First-principles data

According to r2SCAN+rVV10, In-substituted wurtzite GaN (8.33% cation-site substitution) ((0001) epitaxial film, +3% biaxial strain, alloy modeled by one Ga44In4N48 SQS, polarization reversal of 48 formula units along the lowest path found without constraints) (remark: not checked against measurements) has a barrier height for polarization switching of 102.6 meV per formula unit.
According to PBEsol, ZrO2 in space group Pca2₁ (No. 29) ((101) thin film, +2% biaxial misfit strain, collective polarization reversal passing through the tetragonal structure) (remark: not checked against measurements) has a barrier height for polarization switching of 26.1 meV per formula unit and a Ps = ΔP/2 along the c axis of 48.3 μC/cm2.
According to PBEsol, Pca21-phase HfO2 doped with 6.25% Y and 6.25% Gd (cation-site basis) and containing 3.12% compensating O vacancies (O-site basis) (no applied stress, one quasirandom Hf28Y2Gd2O62 supercell, single-domain homogeneous reversal by way of the T phase (P4_2/nmc)) (remark: not checked against measurements) has a barrier height for polarization switching of 38.7 meV per formula unit, a reaction energy of polarization switching, E_final − E_initial, without dopant rearrangement of 33.8 meV per formula unit and a Ps = ΔP/2 along the c axis of 38.2 μC/cm2.
At the LDA level, wz-Zn0.67Mg0.33O with Al and compensating vacancies on 8.33% and 4.17% of the cation lattice sites, respectively (zero stress, single Zn26Mg16Al4O48 SQS, lowest-energy unconstrained switching path found, 48 f.u. reversed) (remark: not checked against measurements) shows a barrier height for polarization switching of 18.3 meV per formula unit.
According to r2SCAN, wurtzite ZnO with Be on 25% of the cation sites ((0001) film at -2% biaxial strain, one quasi-random Zn36Be12O48 cell, uniform polarization reversal through the layered hexagonal structure) (remark: not checked against measurements) has a barrier height for polarization switching of 273.1 meV per formula unit, a reaction energy of polarization switching, E_final − E_initial, without dopant rearrangement of -2.4 meV per formula unit and a Ps = ΔP/2 along the c axis of 99.0 μC/cm2.
At the r2SCAN level, polar orthorhombic (Pca21) Hf0.5Zr0.5O2 with Si on 6.25% of the cation sites and uncompensated vacancies on 1.56% of the O sites (stress-free, one quasi-random Hf15Zr15Si2O63 cell, uniform polarization reversal with the polar and spacer layers swapping roles) (remark: not checked against measurements) shows a barrier height for polarization switching of 30.4 meV per formula unit, a reaction energy of polarization switching, E_final − E_initial, without dopant rearrangement of 9.9 meV per formula unit and a Ps = ΔP/2 along the c axis of 35.9 μC/cm2.
According to LDA, wurtzite-phase Al0.67Sc0.33N in which arsenic occupies 2.08% of the anion positions (zero stress, single Al32Sc16N47As SQS, lowest-energy unconstrained switching path found, 48 f.u. reversed) (remark: not checked against measurements) has a barrier height for polarization switching of 57.0 meV per formula unit.
At the LDA level, polar orthorhombic (Pca21) ZrO2 with Si on 3.12% of the cation sites and Ce on 3.12% of the cation sites (stress-free, one quasi-random Zr30SiCeO64 cell, uniform polarization reversal with the polar and spacer layers swapping roles) (remark: not checked against measurements) shows a barrier height for polarization switching of 17.8 meV per formula unit, a reaction energy of polarization switching, E_final − E_initial, without dopant rearrangement of 2.3 meV per formula unit and a Ps = ΔP/2 along the c axis of 49.8 μC/cm2.
At the PBEsol level, wurtzite AlN co-doped with B (12.5% of cation sites) and La (12.5% of cation sites) (zero pressure, single Al36B6La6N48 SQS realization, uniform (no nucleation or domain walls) switching through the layered hexagonal structure) (remark: not checked against measurements) shows a barrier height for polarization switching of 247.3 meV per formula unit, a reaction energy of polarization switching, E_final − E_initial, without dopant rearrangement of -24.4 meV per formula unit and a Ps = ΔP/2 along the c axis of 128.1 μC/cm2.
At the r2SCAN+rVV10 level, polar orthorhombic (Pca21) HfO2 with Sr on 6.25% of the cation sites and Mo on 6.25% of the cation sites (stress-free, one SQS (Hf28Sr2Mo2O64), homogeneous switching, polar layers become spacers and spacers become polar) (remark: not checked against measurements) shows a barrier height for polarization switching of 35.5 meV per formula unit, a reaction energy of polarization switching, E_final − E_initial, without dopant rearrangement of -6.5 meV per formula unit and a Ps = ΔP/2 along the c axis of 52.6 μC/cm2.
According to r2SCAN, wurtzite GaN co-doped with Be (16.7% of cation sites) and Zr (16.7% of cation sites) (zero stress, single Ga32Be8Zr8N48 SQS, lowest-energy unconstrained switching path found, 48 f.u. reversed) (remark: not checked against measurements) has a barrier height for polarization switching of 72.3 meV per formula unit.
According to r2SCAN, Pca2₁ HfO2 with 6.25% La on cation sites, compensated by vacancies on 1.56% of O sites ((111) epitaxial film, -1% biaxial strain, alloy modeled by one Hf30La2O63 SQS, polarization reversal of 32 formula units along the lowest path found without constraints) (remark: not checked against measurements) has a barrier height for polarization switching of 42.6 meV per formula unit.